r2SCAN with semicore states gives an In atom (bonded to 5 O at 2.07 to 2.18 Å) in amorphous indium gallium oxide with an atomic In:Ga ratio of 3:1 (quenched structure 8, no defects) (remark: such values missed their lab check, which had only other elements; a learned potential made the glass) a C_Q (e²qQ/h) of ¹¹⁵In of -209 MHz.
rev-vdW-DF2 predicts that the surface reaction Al(CH<sub>3</sub>)F* → Al(CH<sub>3</sub>)* + F* on RhAl (110), Al/Rh-terminated, carrying 6.9 Al(CH<sub>3</sub>) per nm² beforehand (surface cell area 1.01 nm²) (remark: the saddle has no imaginary mode on a rigid slab; the surface itself rearranges; the layer rearranges into a higher form than its reference, and a lower one may exist) has a d<sub>TS</sub>(Al-F), breaking bond of 3.73 Å, a Bader charge on the adsorbate in the transition state (net) of -0.73 e and a zero-point energy contribution to the forward activation barrier of -0.03 eV.
DD-r2SCAN gives Al on Hf's site next to Nb on Hf's site in monoclinic HfO2 [P21/c] (in its lowest form at each charge) (remark: the supercell may bias an open shell's anisotropy; not checked against measurements) a formation energy shift per percent of tensile biaxial (001) strain, q = -1, at E<sub>F</sub> = E<sub>V</sub> of 211 meV/% and a dE^f/dε under [100] uniaxial tension, charge state -1, E<sub>F</sub> = E<sub>V</sub> of -10 meV/%.
r2SCAN predicts that a Zn atom (neighbours O at 1.92, 1.95, 1.97 and 2.13 Å; nearest metal Zn at 2.69 Å; 2.83 Å from the defect) at interstitial H (charge +1; as a hydroxyl; nearest metals In at 2.7 Å, In at 2.8 Å, Zn at 2.8 Å, In at 2.9 Å and In at 3.1 Å) in amorphous indium zinc oxide with an atomic In:Zn ratio of 2:1 (remark: not checked against measurements; a learned potential made the glass; without the cell's charged background, about 0.2 eV higher per unit of positive charge; with the core hole its sign may differ) has an initial-state chemical shift of the Zn 1s binding energy from its mean in the defect-free film of 0.52 eV and an initial-state Zn 1s core-level shift (CLS) from the same atom's binding energy in the pristine structure of 0.27 eV.
rev-vdW-DF2 gives the band of the antisymmetric deformation of CH3 bonded to Ga (mixed with the antisymmetric deformation of CH3 bonded to Si; 4 modes per cell) at the reacting site after the step Ga(CH3)3(g) → Ga(CH3)2* + CH3* (at two bonded surface atoms (bare Si and bare Si)) on otherwise H-covered Si(110) (1.3 nm² cell) (remark: the product may have lower forms) an intensity-weighted harmonic frequency ΣI_iω_i/ΣI_i of 1397 cm⁻¹.
r2SCAN+rVV10 predicts that a free-standing (101) film of 6 cation layers cut from anatase (I41/amd) TiO2 (2×1 cell, bare, doped with 2 La for Ti and 1 O vacancy per 39 Å² cell, dopants in the middle layers) (remark: not checked against measurements) has a mean effective coordination number (ECoN) of La of 6.65, a mean distance from La to its bonded neighbours of 2.507 Å, an average Bader charge on the lanthanum atoms of 2.24 e, a La–La nearest-neighbour separation of 3.87 Å, a min. V_O–La spacing of 2.81 Å and a mean Δ(bond vector) far from dopants of 0.05 Å.
LAK on r2SCAN geometries predicts that an O atom (of a hydroxyl; neighbours In at 2.19 Å (which has 6 O), In at 2.20 Å (4 O); H at 0.992 Å; 0.99 Å from the defect) at interstitial H (charge -1; as a hydroxyl; nearest metals In at 2.7 Å, In at 2.8 Å, In at 2.8 Å, In at 3.0 Å and In at 3.0 Å) in amorphous In-Ga-Zn-O (In:Ga:Zn = 10:1:1) (remark: such values missed their lab check; a learned potential made the glass; metals trap two of the electrons, and in HSE06 such forms are almost never as stable as charge +1; includes a lasting rearrangement of the glass; the sign means little, as η is near 1) has a ¹⁷O quadrupole coupling C_Q (eQV_zz/h) of -5.11 MHz and a quadrupole asymmetry parameter η of 0.96.
CCSD(T)//ωB97X-D3(BJ) predicts that the homogeneous gas-phase protolytic reaction between Pt(CH<sub>2</sub>CHCH<sub>2</sub>)<sub>2</sub> and HBr producing Pt(CH<sub>2</sub>CHCH<sub>2</sub>)Br and CH<sub>3</sub>CHCH<sub>2</sub> (remark: the same calculation in ωB97M-V missed its lab check on activation energies; its basis overbinds saddles with such heavy atoms, so the barrier is probably too low) has an enthalpy barrier at 298 K with respect to the free reactants on the singlet potential energy surface of 58.5 kJ/mol.
HSE06 gives Pd at an interstitial site (Pd<sub>i</sub>) in orthorhombic ordered Mg<sub>0.5</sub>Zn<sub>0.5</sub>O [Pmc2<sub>1</sub>, #26] (alloy with an ordered atomic arrangement) (remark: a lower state may be missing; this method missed its lab check on levels) a zero-phonon line (ZPL) for hole capture at q = 0 of 2.17 eV, a Franck-Condon shift d<sub>FC</sub> for capture of a hole by a center of charge 0 of 1.21 eV, an E<sub>em</sub> (radiative h⁺ capture, initial charge 0) of 0.97 eV and a luminescence band width at 300 K for capture of a hole by the defect with charge 0 of 0.65 eV.
r2SCAN gives the complex formed by N substituting for O and Si substituting for Ga (N<sub>O</sub>–Si<sub>Ga</sub>) in beta-gallium oxide (charge 0, at a 4-fold site of O and a 4-fold site of Ga, Cs symmetry, local vibrational mode: the 3rd highest of 4) (remark: its lab check passed, but had no case like this; may lie within the host's longitudinal optical band) a harm. freq. of 831 cm⁻¹, a harmonic wavenumber for ²⁸Si → ³⁰Si isotopic substitution at the Si atom of the defect of 826 cm⁻¹ and a harmonic LVM frequency (defect nitrogen as ¹⁵N instead of ¹⁴N) of 830 cm⁻¹.
r2SCAN+rVV10 predicts that a niobium cluster of 6 atoms on Ru(0001) precovered with a complete H layer in fcc threefold hollows (before reaction with the surface) (remark: this method missed its lab check; a larger cell may hold a lower, longer shape; rests on an intact structure that is metastable against reacting with the surface) has an E(heaped or upright) − E(flat-lying) of 0.62 eV.
r2SCAN ΔSCF on r2SCAN+rVV10 geometries gives a C atom (bonded to 3 H and Hf) of intact adsorbed HfCp2Me2 on dehydrated amorphous SiO<sub>2</sub> surface exposing strained silicon atoms and bearing 1.4 free OH groups per square nanometer (areal coverage of 0.69 per square nanometer) (remark: its lab check passed, but had no case like this; one small patch, and a learned potential made the glass; the surface is metastable, as it has a lower form; partly dissociated, with a bond stretched by over 18%; at best metastable, as a reacted form is lower) a BE(C 1s) relative to E<sub>vac</sub> of the surface prior to adsorption (single-line experimental calibration) of 289.99 eV.
r2SCAN+rVV10 on rescaled r2SCAN geometries predicts that B at an interstitial site (B<sub>i</sub>) in cubic ScAl [Pm-3m, #221] (p(B<sub>2</sub>H<sub>6</sub>) = p(H<sub>2</sub>) = 1 bar, assuming no compound formation) (remark: not checked against measurements) has a base-10 logarithm of the solid solubility of boron at 100 °C in atoms per matrix atom of -5.9.
HSE06 gives vanadium substituting for La in hexagonal lanthanum oxide (charge state 0, S = 1, approximately C_3v symmetry) a summed spin population Σρ(La) of 0.01 electrons, a summed spin population Σρ(O) of 0.12 electrons and a summed spin population Σρ(V) of 1.86 electrons.
RPBE//rev-vdW-DF2 predicts that the reaction AlH3(N(CH3)3)* → AlH3* + N(CH3)3* on Ir(111) precovered with 2.5 Me-amd per nm² (1.61 nm² cell, Me-amd: N,N'-dimethylacetamidinate) (remark: it may split as it lands; the barrier may be too high, as the path starts above the reactants' lowest state) has a forward activation barrier from the adsorbed reactant of 2.07 eV.
HSE06 predicts that an O vacancy near the a-Al<sub>2</sub>O<sub>3</sub>/ZnO(11-20) interface (in ZnO, 5.5 Å from interface 1, bonded to 4 Zn atoms) (remark: one site in one model; a metastable level; this method missed its lab check) has an E<sub>t</sub> − E<sub>v</sub> (+1/0), a-Al<sub>2</sub>O<sub>3</sub> of 1.14 eV and a depth of the (+1/0) defect level below the conduction band edge of amorphous Al<sub>2</sub>O<sub>3</sub> of 4.30 eV.
r2SCAN gives an O atom (bonded to 2 In and 2 Zn; 2.87 Å from the defect) at an O vacancy with one H 2.6 Å away (charge -1; as H on metal; the missing O was bonded to 3 In and 1 Zn; the metals nearest to the vacant site are Ga at 1.7 Å, In at 1.7 Å, In at 2.5 Å, In at 2.9 Å and Zn at 3.2 Å) in amorphous In-Ga-Zn oxide (In:Ga:Zn = 4:1:1) (remark: such values missed their lab check; a learned potential made the glass; metals trap two of the electrons, and in HSE06 such forms are almost never as stable as charge +1) a ¹⁷O quadrupole coupling C_Q (eQV_zz/h) of 2.44 MHz and a quadrupole asymmetry parameter η of 0.83.
PBE0-D3(BJ)/SMD//B3LYP-D4 with no outer waters predicts that the reaction [Pb(C<sub>3</sub>H<sub>2</sub>O<sub>4</sub>)(H<sub>2</sub>O)<sub>3</sub>] + C<sub>3</sub>H<sub>2</sub>O<sub>4</sub>²⁻ ⇌ [Pb(C<sub>3</sub>H<sub>2</sub>O<sub>4</sub>)<sub>2</sub>(H<sub>2</sub>O)]²⁻ + 2 H<sub>2</sub>O in aqueous solution (ligand, in any protonation state: malonate) (remark: the same calculation in ωB97M-V/SMD missed its lab check; the method's mean absolute error on like measurements is 10.0 log units) has a binding constant expressed as log10 K at 25 °C of 7.3.
HISS gives Ga substituting for Mg (Ga<sub>Mg</sub>) in rock salt magnesium oxide (overall spin moment 1 μB when the defect charge is 0, 0 μB when it is -1) (remark: one charge is never the lowest (negative U); such values missed their lab check) a lattice relaxation energy in charge state 0, starting from the relaxed structure of charge state -1 of 1.59 eV, a Huang–Rhys factor on the q = 0 potential energy surface, starting from the q = -1 structure of 23, an effective phonon energy at charge 0, 0/-1 configuration coordinate of 65 meV, a lattice relaxation energy in charge state -1, starting from the relaxed structure of charge state 0 of 1.57 eV, a Huang–Rhys factor on the q = -1 potential energy surface, starting from the q = 0 structure of 21 and an effective phonon energy at charge -1, 0/-1 configuration coordinate of 69 meV.
HSE06 on r2SCAN geometries gives a Zn atom (bonded to 4 O; 2.75 Å from the defect) (the lower in coupling of 2 such) at interstitial H (charge -1; as a hydroxyl; nearest metals Zn at 2.4 Å, Zn at 2.4 Å, Zn at 2.7 Å, Zn at 2.8 Å and Zn at 2.9 Å) in amorphous In-Zn oxide (In:Zn = 1:3) (remark: such values missed their lab check; a learned potential made the glass; it may ionize in a larger cell; metals trap two of the electrons, and in HSE06 such forms are almost never as stable as charge +1; includes a lasting rearrangement of the glass) a ⁶⁷Zn C_Q of 15.9 MHz.
PBEsol (partly with r2SCAN force constants) + T-matrix and Boltzmann transport predicts that Ca substituting for C (Ca<sub>C</sub>) in 4H-silicon carbide (4H, C(h) site, q = +2, Ca off-center, no phonon–carrier scattering, orientational average) (remark: the same calculation in r2SCAN missed its lab check on dopants that give free carriers; the defect's scattering is probably a little low; may not be converged in the phonon mesh; rough, as its electronic state depends on the k-points) has a phonon thermal conductivity at 300 K and a defect density of 1 × 10¹⁷ cm⁻³ of 421 W/m-K, a κ<sub>L</sub> at 300 K with 1 × 10¹⁸ defects/cm³ of 392 W/m-K, a k<sub>L</sub> (300 K, defect conc. 1e19 cm⁻³) of 284 W/m-K and a lattice thermal conductivity (LTC) with 1 × 10^20 defects/cm^3 at T = 300 K of 135 W/m-K.
r2SCAN gives Co at an interstitial site (Co<sub>i</sub>) in orthorhombic rhodium silicide (RhSi) [Pnma, #62] (remark: not checked against measurements) a heat of solution of Co from bulk cobalt of 1.75 eV.
r2SCAN predicts that the In vacancy at the P core of the Lomer edge dislocation in InP [F-43m] (Burgers vector 1/2⟨110⟩, line along ⟨110⟩, glide plane (001), core structure: 5/7 ring, one defect per 16.7 Å of line) (remark: this method missed its lab check in Si; includes the potential of a charged line, which depends on the cell; the crystal between the cell's cores is strongly sheared; a neighbour fills the vacancy at the core or in the bulk) has a defect–dislocation binding energy at E<sub>F</sub> = E<sub>V</sub> + 0.37 eV, positive for attraction of 2.23 eV and a defect–dislocation binding energy at E<sub>F</sub> = E<sub>V</sub> + 0.61 eV, positive for attraction of 2.23 eV.
r2SCAN ΔSCF on r2SCAN+rVV10 geometries predicts that a W atom (in Cl5W; bonded to 5 Cl, and to O of the surface) of reacted WCl6 (split into Cl5W (on O and Zr) and Cl (on Zr)) on bare (-111) surface of monoclinic ZrO<sub>2</sub> (areal coverage of 0.75 per square nanometer) (remark: its lab check passed, but had no case like this; its calibration, in a metal, may not carry over; other products may be lower; less sure, as electrons probably drifted into a level that the hole pulls down; functionals disagree widely; less sure for a transition metal in a compound) has a BE(W 4f7/2) relative to E<sub>vac</sub> of the surface prior to adsorption (single-line experimental calibration) of 41.23 eV.
r2SCAN+rVV10 predicts that an antiparallel bilayer of CdCl2 on SnSe2 midway between AbC AcB and AbC BaC stacking (sites lettered from the bottom, anions in capitals, strained to a common lattice) (remark: not checked against measurements) has an E − E(AbC AcB) of 14.18 meV per unit cell, a vertical distance between the nearest atomic planes of adjacent layers of 3.247 Å and an electrostatic potential difference (vacuum above minus vacuum below) of 59.6 mV.
unimolecular rate theory on ωB97M(2)//PBE0-D3(BJ) gives gaseous RhCl(CO)2 (10 Pa in 100 Pa of N2) (remark: the same calculation in ωB97M-V missed its lab check on main-group rates; faster routes may be missing) a log10 of the upper limit to the total single-step unimolecular decomposition rate in s⁻¹ at 100 °C of -12.8, a log10 of the upper limit to the total single-step unimolecular decomposition rate in s⁻¹ at 200 °C of -6.1, a log10 of the upper limit to the total single-step unimolecular decomposition rate in s⁻¹ at 300 °C of -1.8, a log10 of the upper limit to the total single-step unimolecular decomposition rate in s⁻¹ at 400 °C of 1.2 and a temperature at which the upper bound on the total single-step unimolecular decomposition rate constant reaches 0.01 s⁻¹ of 295 °C.
harmonic transition-state theory on rev-vdW-DF2 predicts that the reaction MoO2(acac)2* → MoO(acac)2* + O* on Mo(110) precovered with 24.0 B per nm² (1.75 nm² cell, acac: acetylacetonate) (remark: this method missed its lab check on clean surfaces' barriers; the barrier may be too high, as the path starts above the reactants' lowest state; the search may have missed a lower arrangement of the layer; may be too fast, as any rise to the separated fragments isn't counted) has a log10 of the reactive sticking coefficient at 300 °C of 0.0.
PBE0-D3(BJ) on r2SCAN+rVV10 geometries gives the reaction Si-CH3 + HBr → Si-Br + CH4 of one molecule with one Si-CH3 bond in methylated silica glass (SiCOH) with three Si atoms per methyl group (simulation cell Si<sub>30</sub>C<sub>10</sub>O<sub>55</sub>H<sub>30</sub>) (a single 1.84 Å bond, picked for its low TS energy, between the attacked Si (bound to 3 O, 1 C) and the leaving C (bound to 3 H, 1 Si, angles to the bond 111°, 111°, 111°)) (remark: the same calculation in r2SCAN+rVV10 missed its lab check on reaction energies; the glass is a bond-switching model) an E(reacted glass) + E(gas-phase by-product) − E(pristine glass) − E(gas-phase reactant) of -0.97 eV.
rev-vdW-DF2 predicts that Rh(Me-amd)(CO)2 adsorbed on Rh(111) precovered with 10.2 O per nm² (1.57 nm² cell, Me-amd: N,N'-dimethylacetamidinate) (remark: this method missed its lab check on clean surfaces; a ligand is bound by another atom than usual) has a ΔE<sub>ads</sub> relative to the clean surface (positive = weaker adsorption) of 1.76 eV.
optB86b-vdW gives monolayer WS2 on a polar monolayer of α-In2Se3-type Al2Se3 (2×2 on √3×√3 cells, rotated by 30°, the polar layer strained to fit, the polar layer's dipole away from WS2, which lies on its sixfold side) (remark: not checked against measurements; sensitive to the choice of valence shells) an interlayer adhesion energy of 19.33 meV/Å^2 and a vertical distance between the nearest atomic planes of adjacent layers of 3.410 Å.
RPBE gives a 5-atom Fe cluster on bare CoSi<sub>2</sub>(111), ending in a Si-Co-Si trilayer (putative global minimum, unreacted with the surface) (remark: the same calculation in r2SCAN+rVV10 missed its lab check; the flat form isn't level) a binding energy per atom relative to isolated adatoms (positive = bound) of -0.70 eV, a single-atom removal energy, referenced to an isolated adatom on the surface of -1.45 eV, an excess energy per atom relative to the bulk metal of 0.15 eV, an E<sub>bind</sub> per atom, free-atom reference (positive = stable) of 4.12 eV and an energy required to break up into separate 3- and 2-atom clusters on the surface of -0.28 eV.
r2SCAN ΔSCF on HSE06 geometries predicts that a Zr atom (bonded to 6 O at 2.04 to 2.28 Å; 3.8 Å from the defect's centre; 1.4 Å into the orthorhombic Hf0.5Zr0.5O2 from the interface) at an O vacancy with added H (charge +3; 1.4 Å into the amorphous SiO2 from the interface) in a stack of orthorhombic Hf<sub>0.5</sub>Zr<sub>0.5</sub>O<sub>2</sub>(100) film on an amorphous SiO<sub>2</sub> substrate (remark: atoms' shifts narrowly missed their lab check; one small model of the interface; the alloy is an ordered stand-in; includes a wider rearrangement of the stack; atoms move off their sites; the passivant doesn't stay bonded at the defect) has a Zr 3d binding-energy shift relative to the defect-free orthorhombic Hf<sub>0.5</sub>Zr<sub>0.5</sub>O<sub>2</sub> mean line of 0.91 eV.